Calculated properties

CuSb(PO4)2 (P21/m); hybrid DFT (HSE06); calculated least direct gap 1.04 eV; calculated band gap with spin-orbit coupling 0.99 eV
Zr5Co2Pd (I4/mcm); DFT (r2SCAN); largest spin moment within a sphere 0.39 μB; best other order less best altermagnet -0.6 meV per magnetic atom
K2NiS2 (Immm); r²SCAN shifted to the HSE06 gap; refractive index at 589 nm (along a) 2.53; refractive index at 589 nm (along b) 2.18; refractive index at 589 nm (along c) 1.92
BaSrCu2 (P-6m2, No. 187); r²SCAN+rVV10; reflectance (450 nm) 42 %; reflectance (550 nm) 57 %; reflectance (633 nm) 69 %; reflectance (650 nm) 69 %
YTi2Pt2In3 (Amm2, No. 38); DFT (r2SCAN); colour CIELAB (L*) 81; colour CIELAB (a*) -2; colour CIELAB (b*) 4; colour CIELAB (C*) 4
Y2FeSn4 (Amm2, No. 38); DFT (r2SCAN); sizes of spin moments (with spin-orbit coupling, Fe) 2.33 μB
Re4Xe3O10F14 (P-1); hybrid DFT (HSE06); calculated band gap 3.24 eV
Sc3HfNi8 (R3m, No. 160); DFT (r2SCAN); mean Bader charge (Sc) 1.50 e; mean Bader charge (Hf) 1.44 e; mean Bader charge (Ni) -0.74 e
TaNb2Si6 (C222, No. 21); DFT (r2SCAN); bulk modulus 188 GPa
RbDy2CuSeS3 (Cmcm); hybrid DFT (HSE06) (remark: 4f levels left out); calculated band gap 1.72 eV
Li3RhH4 (Cmcm, No. 63); DFT (r2SCAN); electrons per atom (filled shells, Rh 4d) 8.7; band centre from the valence band top (filled shells, Rh 4d) -2.11 eV; electrons per atom (filled shells, H 1s) 1.3; band centre from the valence band top (filled shells, H 1s) -4.54 eV
ThMgAsN (R-3m, No. 166); r²SCAN + spin-orbit coupling; valence spin splitting 0.00 meV; valence spin splitting coefficient α 0.00 eV Å; conduction spin splitting 0.00 meV; conduction spin splitting coefficient α 0.00 eV Å
Be2ICl3 (Cm, No. 8); r²SCAN+rVV10; volume 25.9 Å³/atom
BaSeS2 (P-421m); r²SCAN+rVV10; bulk modulus 42 GPa
Na2Tm2B2TeO10 (P2_1/c, No. 14); DFT (r2SCAN); quadrupole coupling size (B) 2.64 MHz; highest NQR line (B) 1.36 MHz; field gradient Vzz (Te) 15.5 ×10²¹ V/m²; field gradient's asymmetry (Te) 0.30
Li4NiFeO6 (C2, No. 5); r²SCAN+U; mean Bader basin volume (Li) 2.8 Å³; mean Bader basin volume (Ni) 6.5 Å³; mean Bader basin volume (Fe) 6.5 Å³; mean Bader basin volume (O) 12.0 Å³
Cu5Si (Amm2, No. 38); DFT (r2SCAN); colour CIELAB (L*) 86; colour CIELAB (a*) 0.00; colour CIELAB (b*) 5; colour CIELAB (C*) 5
Cu2FeV3(PO4)6 (P1); r²SCAN+U; states at the Fermi level per eV per atom of its element (Cu 3d) 3.14; states at the Fermi level per eV per atom of its element (Fe 3d) 0.034; states at the Fermi level per eV per atom of its element (V 3d) 0.38; states at the Fermi level per eV per atom of its element (P 3p) 0.014; states at the Fermi level per eV per atom of its element (O 2p) 0.056
Tl3Cr2ZrSe6 (C2/m, No. 12); r²SCAN+rVV10; mean Bader charge (Tl) 0.48 e; mean Bader charge (Cr) 1.23 e; mean Bader charge (Zr) 2.05 e; mean Bader charge (Se) -0.99 e
VAlGe (P3_212, No. 153); DFT (r2SCAN); elastic constant (C11) 248 GPa; elastic constant (C12) 45.6 GPa; elastic constant (C13) 50.5 GPa; elastic constant (C33) 286 GPa; elastic constant (C44) 57.6 GPa; elastic constant (C15) -3.9 GPa
C14H18Cl2N2Pt (P21/c); r²SCAN+rVV10 shifted to the HSE06 gap; refractive index at 589 nm (at 3° from a) 1.67; refractive index at 589 nm (along b) 1.91; refractive index at 589 nm (nearly perpendicular to the ab plane) 1.99
yavapaiite-type BaHf(PO4)2; DFT (r2SCAN); calculated least direct gap 5.70 eV; calculated band gap with spin-orbit coupling 5.60 eV
FeCl2 (C2/m, No. 12); r²SCAN+U+rVV10; hole mass (along a) 2.9 m_e; hole mass (along b) 18 m_e
FeRh2O6 (P-31m, No. 162); r²SCAN+U; log moment slope with log volume 0.42; hydrostatic bulk modulus 185 GPa
C4H20Cl4CoN2O4 (P-1, No. 2); r²SCAN+U+rVV10; electron mass (along a) 17 m_e
LaFeC2 (Cc); DFT (r2SCAN); volume 14.0 Å³/atom
NbVSi2As2 (P4mm, No. 99); DFT (r2SCAN); bulk modulus 158 GPa
Pd2Au6Sn (P4_2/mnm, No. 136); DFT (r2SCAN); absorption of a small sphere in water (400 to 700 nm) 24 μm²/μm³; absorption of a small sphere in water (700 to 1350 nm) 3.6 μm²/μm³
NbW (Cmmm, No. 65); DFT (r2SCAN); elastic constant (C44) 110 GPa; elastic constant (C55) 58.7 GPa; elastic constant (C66) 62.2 GPa
Ca2Rh4PtSb3 (P-4m2); DFT (r2SCAN); resistivity times mean free path along worst axis 27.6 ×10⁻¹⁶ Ω m²
Ag(O2)F (C222_1, No. 20); r²SCAN shifted to the HSE06 gap; refractive index at long wavelengths 2.10; electronic permittivity 4.40; refractive index at 589 nm 2.51; birefringence at long wavelengths 0.580; birefringence at 589 nm 0.853; onset of direct absorption at 1 per μm 2.43 eV
Tl2PbPaCl8 (Pmmm); r²SCAN+rVV10; electron density of states mass 15 m_e; effective density of conduction states at 300 K 1.4e+21 per cm³; distance to the next conduction band of its spin 0.04 eV; hole mass 46 m_e; hole density of states mass 16 m_e; effective density of valence states at 300 K 1.6e+21 per cm³